| Compound | Space group | Theory | Result |
|---|---|---|---|
| NiPdSc2 | Fm-3m | DFT (PBEsol) | mass per unit volume 6.443 g/cc; average nearest-neighbour interatomic distance 2.774 Å; cell length a 6.406 Å; Ni–neighbour distance averaged over the 8 closest atoms 2.774 Å; Pd–neighbour distance averaged over the 8 closest atoms 2.774 Å |
| Ba3SrTe4 | Pm-3m | DFT (PBEsol) | mass per unit volume 5.170 g/cc; average nearest-neighbour interatomic distance 3.436 Å; cell length a 6.871 Å; Ba–neighbour distance averaged over the 6 closest atoms 3.436 Å; Sr–neighbour distance averaged over the 6 closest atoms 3.436 Å |